{"formula": "FeLiSTe", "sg": "P3m1", "xc": "PBE", "N(E) within ~0.4 eV of E_F [states/eV per atom]": 0.822}